Calculated properties

Compound  Symmetry  Case  Functional  Thermoelectric power for 10²¹ holes/cm³ at 600 K assuming a constant relaxation time [μV K⁻¹]  Inertial (conductivity) effective mass at 10²¹ holes/cm³ and 600 K [m_0]  Nv*K* (p = 10²¹ cm⁻³, T = 600 K)  p-type PF_max (600 K, τ = 10 fs) [μW/(cm K²)]  p-type PF_max (best axis, 600 K, τ = 10 fs) [μW/(cm K²)]  p-type power factor anisotropy at 600 K (best-axis peak over worst-axis value at the same doping)
cubic MgLi2H4  Fd-3m  temperature: 600, bands: hse06, doping: 21  Boltzmann transport at a constant relaxation time (r2SCAN's bands fitted to HSE06's, with spin-orbit coupling)  226  0.81  20.2  178.1  178.1  1.0
rhombohedral NbCuN2  R-3m  temperature: 600, bands: hse06, doping: 21  Boltzmann transport at a constant relaxation time (r2SCAN's bands fitted to HSE06's, with spin-orbit coupling)  142  0.64  9.3  88.5  104.8  1.3
tetragonal NbGaSr2O6  I4/m  temperature: 600, bands: hse06, doping: 21  Boltzmann transport at a constant relaxation time (r2SCAN's bands fitted to HSE06's, with spin-orbit coupling)  206  1.97  4.1  60.9  76.4  1.4